Calculated properties

Pb3MgS4 (space group Cmmm) / GGA-PBEsol / atomic volume: 23.7 Å3/atom